First-principles data

* ordered CuIn0.5Ga0.5O2 in No. 164, at 12 gigapascals: PW91 effective mass of electrons 0.50 m0
* 33R-carborundum in No. 160: r2SCAN effective mass of electrons 0.47 m0 [lab value: SiC (phase not stated): electron mass = 0.6 m_e (mean value)]
* ScIn2AlO6 in No. 146: r2SCAN effective mass of electrons 0.36 m0
* Lu2CdS4 thiospinel: LDA effective mass of electrons 0.20 m0
* ordered In0.6Ga0.4P in No. 119: PBE effective mass of electrons 0.06 m0
* MgCd2Se3 in No. 4, uniaxial strain ∥ [010]: -1%: PBEsol (remark: doubtful: it relaxed to a cell whose proportions differ from the given one's by over 8%) effective mass of electrons 0.11 m0
* TiF2Cl2 in No. 65, +0.5% isotropic strain within the (010) plane: r2SCAN (remark: doubtful) effective mass of electrons 1.52 m0
* MgZn2Se3 in No. 156: LDA effective mass of electrons 0.10 m0
* PbSrZr2O6 in No. 38: PBE (remark: doubtful) effective mass of electrons 0.92 m0
* K6Cl5Br in No. 65: PBE effective mass of electrons 0.38 m0
* Ba3Pb2O7 in No. 139: PBE effective mass of electrons 0.33 m0
* ordered Sc0.625Al0.375N in No. 166: r2SCAN effective mass of electrons 0.36 m0
* BaSrHfSnO6 in No. 47: r²SCAN+rVV10 effective mass of electrons 0.36 m0
* wurtzite cadmium(II) telluride: PBE effective mass of electrons 0.06 m0 [lab value: CdTe (F-43m): electron mass = 0.11 m_e (298 K)]
* ordered Mg0.5Zn0.5Se in No. 8: PBE+D3 effective mass of electrons 0.14 m0
* ordered W0.75Mo0.25Se1.5Te0.5 in No. 156, +1.5% isotropic strain within the (0001) plane: rev-vdW-DF2 (remark: doubtful) effective mass of electrons 0.59 m0
* lead zirconium oxide in No. 87, constrained to the PbTiO3 lattice: PBEsol effective mass of electrons 0.32 m0
* ordered Mg0.375Zn0.625O in No. 156, uniaxially strained by +3% along [1-100], zero transverse strain: PBE effective mass of electrons 0.24 m0
* BaSrTiSnO6 in Pmmm: LDA (remark: doubtful) effective mass of electrons 1.64 m0
* CdHgZn3S5 in R3m: LDA effective mass of electrons 0.11 m0
* Pb2Cd3S4Se in Imm2, +1.5% biaxial strain in the (001) plane, other dimensions held: PBEsol (remark: doubtful) effective mass of electrons 0.31 m0
* rhombohedral Al4C3 in R-3m: PBE effective mass of electrons 0.35 m0
* Ba2CdGe2O7 in No. 113, constrained to the Ba2ZnGe2O7 lattice: r2SCAN effective mass of electrons 0.40 m0
* Cd2PbSe3 in No. 119: PBE effective mass of electrons 0.27 m0